First-principles data

Compound & Space group & Case & Functional & Remark & Result \\
\hline
orthorhombic Al$_{3}$B$_{5}$N$_{8}$ & No. 25 & under an applied pressure of 1.5 GPa & HSE06@PBE & doubtful: the step to a band edge, which was taken from another method's bands, may not hold here & calculated minimum vertical band gap 4.932 eV \\
trigonal Sc$_{4}$Mn$_{7}$Al & No. 164 & uniaxial strain ε = -3% along [11-20] & SCAN & - & density of states within about 0.4 eV of the Fermi energy 1.010 states/eV per atom \\
rhombohedral LaAgO$_{2}$ & No. 166 & - & PBE & - & calculated minimum vertical band gap 3.222 eV \\
BaPbHf2O6 & P4/mmm & - & PBE & without LO-TO splitting & highest Γ-point phonon frequency 730 cm⁻¹ \\